| Crystal | Symmetry | Theory | Density of states within about 0.2 eV of the Fermi level [states/eV per atom] |
|---|---|---|---|
| hexagonal WPb₂ | P6₂22, hexagonal | GGA-PBEsol | 0.627 |